Calculated properties

## TaHf5O12 (C2/m), in the TaTi5O12 lattice
r2SCAN results
average nearest-neighbor distance: 1.961 angstrom
average distance from the Hf site to its 6 nearest neighbors: 1.987 angstrom

## Mo2IrCo5 (Amm2), +1.5% shear, axes [010] and [100]
r2SCAN results
average nearest-neighbor distance: 2.510 angstrom
shortest bond length from Mo to its first coordination sphere: 2.480 angstrom
longest Mo–neighbour distance in the first coordination sphere: 2.670 angstrom